Calculated properties

Formula; Case; Theory; Remark; Result
loss of one F atom from adsorbed Al(CH3)3F to the Ru(0001) surface, leaving Al(CH3)3* and F*; -; optB88-vdW//rev-vdW-DF2; "this method puts whole depositions too far uphill; a bond is so stretched that an adsorbate may be little more than its pieces; a pose with a barely broken bond is lower"; ΔE_rxn (species adsorbed separately) 1.41 eV
amorphous HfO2 with 6.7 OH per nm²; "reaction O-[C6H11]* + MoCl5 → O-MoCl4* + [C6H11]Cl at a full inhibitor layer of 3-hexyne (bound by hexyne + H* → C6H11*; 2.5 per nm²), 1.19 nm² cell"; optB88-vdW//r2SCAN+rVV10; "not checked against measurements; one patch of a glass that a learned potential made"; ΔEr for forming the adsorbed products from the non-interacting reactants -1.36 eV
Al(CH3)Cl* → AlCl* + CH3* on Co(0001); -; rev-vdW-DF2; this method puts whole depositions too far uphill; ΔE_rxn (species adsorbed separately) -0.18 eV
CHNH2* → CNH2* + H* step on the Si-terminated RhSi(011) slab (MnP prototype, axes b < a < c); -; rev-vdW-DF2; not checked against measurements; ΔE_rxn (species adsorbed separately) 0.54 eV